DFT results

Task: estimate the r2SCAN+SOC result for a neutral scandium vacancy (V(Sc)) (site 2 of 2) in Sc₃Te₄ (Cmmm) (scandium-rich, 28 atoms/cell) (remark: doubtful: it includes the strain energy of another functional's geometry).
Answer: energy of formation 1.58 eV